First-principles data

amorphous InGaZnO4, Zn atom (neighbours O at 1.93, 1.95, 1.97 and 2.11 Å; nearest metal Ga at 2.87 Å; 2.52 Å from the defect) at interstitial H (charge +1; as a hydroxyl; nearest metals Zn at 2.5 Å, Zn at 2.5 Å, In at 2.6 Å, In at 2.8 Å and In at 3.1 Å) by r2SCAN meta-GGA (remark: not checked against measurements; a learned potential made the glass; includes a lasting rearrangement of the glass; without the cell's charged background, about 0.2 eV higher per unit of positive charge; with the core hole its sign may differ) => initial-state Zn 1s binding energy relative to the average for zinc in the defect-free film 0.10 eV, change in the atom's initial-state Zn 1s binding energy on introducing the defect -0.43 eV